Lu₂Ni₂Sn intermetallic (space group No. 127) / DFT (PBEsol) / volume per atom: 18 A^3/atom